Calculated properties

Within r²SCAN+rVV10 and r²SCAN, ordered Sn<sub>0.5</sub>Ge<sub>0.5</sub>Se<sub>2</sub> in P-42c is found to have a second-order elastic constant C<sub>11</sub> of 42.3 GPa, a second-order elastic constant C<sub>12</sub> of 8.6 GPa, a second-order elastic constant C<sub>13</sub> of 28.0 GPa, a second-order elastic constant C<sub>33</sub> of 39.8 GPa, a second-order elastic constant C<sub>44</sub> of 24.9 GPa and a second-order elastic constant C<sub>66</sub> of 8.1 GPa.
Within DFT-r2SCAN, ordered BeGeAs<sub>1.5</sub>P<sub>0.5</sub> in C2 is found to have a second-order elastic constant C<sub>11</sub> of 161 GPa, a second-order elastic constant C<sub>12</sub> of 48.9 GPa, a second-order elastic constant C<sub>13</sub> of 31.9 GPa, a second-order elastic constant C<sub>22</sub> of 141 GPa, a second-order elastic constant C<sub>23</sub> of 50.8 GPa and a second-order elastic constant C<sub>33</sub> of 158 GPa.
orthorhombic MgSiN2 in Pna21 was studied in DFT-r2SCAN, where its second-order elastic constant C<sub>11</sub> equals 332 GPa, its second-order elastic constant C<sub>12</sub> equals 151 GPa, its second-order elastic constant C<sub>13</sub> equals 76.4 GPa, its second-order elastic constant C<sub>22</sub> equals 322 GPa, its second-order elastic constant C<sub>23</sub> equals 118 GPa and its second-order elastic constant C<sub>33</sub> equals 341 GPa.
Ca5NbN5 in Cm was studied in DFT-r2SCAN, where its second-order elastic constant C<sub>11</sub> equals 149 GPa, its second-order elastic constant C<sub>12</sub> equals 61.4 GPa, its second-order elastic constant C<sub>13</sub> equals 58.9 GPa, its second-order elastic constant C<sub>22</sub> equals 162 GPa, its second-order elastic constant C<sub>23</sub> equals 58.1 GPa and its second-order elastic constant C<sub>33</sub> equals 174 GPa.
Within DFT-r2SCAN, Mg<sub>2</sub>Si<sub>5</sub>N<sub>8</sub> in Cc is found to have a second-order elastic constant C<sub>11</sub> of 321 GPa, a second-order elastic constant C<sub>12</sub> of 107 GPa, a second-order elastic constant C<sub>13</sub> of 89.9 GPa, a second-order elastic constant C<sub>22</sub> of 313 GPa, a second-order elastic constant C<sub>23</sub> of 75.8 GPa and a second-order elastic constant C<sub>33</sub> of 315 GPa.
Cr3B7O13Cl in F-43c was studied in r²SCAN+U and HSE06, where its second-order elastic constant C<sub>11</sub> equals 348 GPa, its second-order elastic constant C<sub>12</sub> equals 83.2 GPa and its second-order elastic constant C<sub>44</sub> equals 86.1 GPa.
Within r²SCAN+rVV10 and r²SCAN, CdZn4Te4Se in Imm2 is found to have a second-order elastic constant C<sub>44</sub> of 31.3 GPa, a second-order elastic constant C<sub>55</sub> of 30.8 GPa and a second-order elastic constant C<sub>66</sub> of 14.1 GPa.
TaFeRuGa in F-43m was studied in DFT-r2SCAN, where its second-order elastic constant C<sub>11</sub> equals 414 GPa, its second-order elastic constant C<sub>12</sub> equals 169 GPa and its second-order elastic constant C<sub>44</sub> equals 141 GPa.
C<sub>12</sub>H<sub>14</sub>CuN<sub>4</sub>O<sub>5</sub> in C2 was studied in r²SCAN+rVV10 and HSE06, where its second-order elastic constant C<sub>11</sub> equals 52.4 GPa, its second-order elastic constant C<sub>12</sub> equals 28.8 GPa, its second-order elastic constant C<sub>13</sub> equals 24.4 GPa, its second-order elastic constant C<sub>22</sub> equals 28.8 GPa, its second-order elastic constant C<sub>23</sub> equals 24.1 GPa and its second-order elastic constant C<sub>33</sub> equals 59.9 GPa.
Within r²SCAN and HSE06, CoAl<sub>2</sub>Cr<sub>3</sub>S<sub>8</sub> in R3m is found to have a second-order elastic constant C<sub>11</sub> of 167 GPa, a second-order elastic constant C<sub>12</sub> of 61.2 GPa, a second-order elastic constant C<sub>13</sub> of 56.8 GPa, a second-order elastic constant C<sub>33</sub> of 180 GPa, a second-order elastic constant C<sub>44</sub> of 36.2 GPa and a second-order elastic constant C<sub>14</sub> of 8.2 GPa.
beta-BiKP2Se6 was studied in r²SCAN+rVV10 and r²SCAN, where its second-order elastic constant C<sub>46</sub> equals 2.4 GPa.
Within DFT-r2SCAN, 15R-SiC in R3m is found to have a second-order elastic constant C<sub>11</sub> of 525 GPa, a second-order elastic constant C<sub>12</sub> of 109 GPa, a second-order elastic constant C<sub>13</sub> of 51.6 GPa, a second-order elastic constant C<sub>33</sub> of 576 GPa, a second-order elastic constant C<sub>44</sub> of 173 GPa and a second-order elastic constant C<sub>14</sub> of 11.0 GPa.
CH<sub>5</sub>FO<sub>4</sub>PSc in P2<sub>1</sub>2<sub>1</sub>2<sub>1</sub> was studied in r²SCAN+rVV10 and r²SCAN, where its second-order elastic constant C<sub>44</sub> equals 44.0 GPa, its second-order elastic constant C<sub>55</sub> equals 23.8 GPa and its second-order elastic constant C<sub>66</sub> equals 26.5 GPa.
Within r²SCAN and HSE06, Nd<sub>4</sub>FeOS<sub>6</sub> in P6<sub>3</sub>mc is found to have a second-order elastic constant C<sub>11</sub> of 125 GPa, a second-order elastic constant C<sub>12</sub> of 66.5 GPa, a second-order elastic constant C<sub>13</sub> of 50.7 GPa, a second-order elastic constant C<sub>33</sub> of 146 GPa and a second-order elastic constant C<sub>44</sub> of 20.7 GPa.
ZnBeSi<sub>2</sub>N<sub>4</sub> in I-4 was studied in DFT-r2SCAN, where its second-order elastic constant C<sub>16</sub> equals -1.3 GPa.
SrLaMnNbO<sub>6</sub> in Pc was studied in r²SCAN+U and HSE06, where its second-order elastic constant C<sub>46</sub> equals -0.2 GPa.
Within r²SCAN+rVV10 and r²SCAN, In<sub>3</sub>AsP<sub>2</sub> in Cc is found to have a second-order elastic constant C<sub>11</sub> of 117 GPa, a second-order elastic constant C<sub>12</sub> of 46.1 GPa, a second-order elastic constant C<sub>13</sub> of 38.4 GPa, a second-order elastic constant C<sub>22</sub> of 117 GPa, a second-order elastic constant C<sub>23</sub> of 38.5 GPa and a second-order elastic constant C<sub>33</sub> of 125 GPa.
Within r²SCAN+rVV10 and r²SCAN, HgCdS2 in Pmn21 is found to have a second-order elastic constant C<sub>44</sub> of 12.1 GPa, a second-order elastic constant C<sub>55</sub> of 12.5 GPa and a second-order elastic constant C<sub>66</sub> of 13.6 GPa.
Within r²SCAN+rVV10 and r²SCAN, Ag3In2GaSe6 in C2 is found to have a second-order elastic constant C<sub>44</sub> of 16.0 GPa, a second-order elastic constant C<sub>55</sub> of 9.0 GPa, a second-order elastic constant C<sub>66</sub> of 16.3 GPa, a second-order elastic constant C<sub>15</sub> of 0.1 GPa, a second-order elastic constant C<sub>25</sub> of 0.0 GPa and a second-order elastic constant C<sub>35</sub> of -0.1 GPa.
Within PBEsol+U, ZrNbO<sub>4</sub> in I4<sub>1</sub>md is found to have a second-order elastic constant C<sub>11</sub> of 435 GPa, a second-order elastic constant C<sub>12</sub> of 32.5 GPa, a second-order elastic constant C<sub>13</sub> of 178 GPa, a second-order elastic constant C<sub>33</sub> of 362 GPa, a second-order elastic constant C<sub>44</sub> of 82.7 GPa and a second-order elastic constant C<sub>66</sub> of 36.2 GPa.
Within r²SCAN+rVV10 and r²SCAN, AgC12N2H8Cl in C2 is found to have a second-order elastic constant C<sub>46</sub> of -2.6 GPa.
Within r²SCAN+rVV10 and r²SCAN, SrGe<sub>3</sub>Se<sub>4</sub> in Pm is found to have a second-order elastic constant C<sub>44</sub> of 26.8 GPa, a second-order elastic constant C<sub>55</sub> of 16.8 GPa, a second-order elastic constant C<sub>66</sub> of 41.5 GPa, a second-order elastic constant C<sub>15</sub> of -4.4 GPa, a second-order elastic constant C<sub>25</sub> of 4.1 GPa and a second-order elastic constant C<sub>35</sub> of 1.2 GPa.
Within DFT-r2SCAN, Zn<sub>2</sub>TaN<sub>3</sub> in Cmc2<sub>1</sub> is found to have a second-order elastic constant C<sub>44</sub> of 58.3 GPa, a second-order elastic constant C<sub>55</sub> of 55.9 GPa and a second-order elastic constant C<sub>66</sub> of 58.8 GPa.
Si2ON2 in Cmc21 was studied in DFT-r2SCAN, where its second-order elastic constant C<sub>44</sub> equals 144 GPa, its second-order elastic constant C<sub>55</sub> equals 63.8 GPa and its second-order elastic constant C<sub>66</sub> equals 79.4 GPa.
Within DFT-r2SCAN, ZnGaAlF<sub>6</sub> in P312 is found to have a second-order elastic constant C<sub>11</sub> of 96.5 GPa, a second-order elastic constant C<sub>12</sub> of 58.2 GPa, a second-order elastic constant C<sub>13</sub> of 27.8 GPa, a second-order elastic constant C<sub>33</sub> of 42.2 GPa, a second-order elastic constant C<sub>44</sub> of 10.0 GPa and a second-order elastic constant C<sub>15</sub> of 3.9 GPa.
Within DFT-r2SCAN, Cu<sub>2</sub>ZnSiSe<sub>2</sub>S<sub>2</sub> in C2 is found to have a second-order elastic constant C<sub>11</sub> of 125 GPa, a second-order elastic constant C<sub>12</sub> of 65.7 GPa, a second-order elastic constant C<sub>13</sub> of 49.6 GPa, a second-order elastic constant C<sub>22</sub> of 109 GPa, a second-order elastic constant C<sub>23</sub> of 65.3 GPa and a second-order elastic constant C<sub>33</sub> of 123 GPa.
NiSc<sub>2</sub>SnO<sub>6</sub> in R3 was studied in r²SCAN+U and HSE06, where its second-order elastic constant C<sub>11</sub> equals 306 GPa, its second-order elastic constant C<sub>12</sub> equals 156 GPa, its second-order elastic constant C<sub>13</sub> equals 123 GPa, its second-order elastic constant C<sub>33</sub> equals 257 GPa, its second-order elastic constant C<sub>44</sub> equals 80.7 GPa and its second-order elastic constant C<sub>14</sub> equals 4.5 GPa.
Within DFT-r2SCAN, Mg<sub>2</sub>InNbN<sub>4</sub> in Pmn2<sub>1</sub> is found to have a second-order elastic constant C<sub>11</sub> of 233 GPa, a second-order elastic constant C<sub>12</sub> of 109 GPa, a second-order elastic constant C<sub>13</sub> of 101 GPa, a second-order elastic constant C<sub>22</sub> of 217 GPa, a second-order elastic constant C<sub>23</sub> of 92.5 GPa and a second-order elastic constant C<sub>33</sub> of 181 GPa.
Cd3Se2S in Cc was studied in r²SCAN+rVV10 and r²SCAN, where its second-order elastic constant C<sub>46</sub> equals -6.8 GPa.
Within DFT-r2SCAN, CaSc<sub>2</sub>HfO<sub>6</sub> in R3 is found to have a second-order elastic constant C<sub>15</sub> of 8.5 GPa.
Zn2SnSe4 in I-4 was studied in r²SCAN+rVV10 and r²SCAN, where its second-order elastic constant C<sub>16</sub> equals -0.4 GPa.
NbOI<sub>3</sub> in C2 was studied in r²SCAN+rVV10 and r²SCAN, where its second-order elastic constant C<sub>46</sub> equals 0.5 GPa.